Calculated properties

DFT-r2SCAN run on Ru2GeP(001) (P21/m, No. 11) finished: surface energy = 1.93 J/m²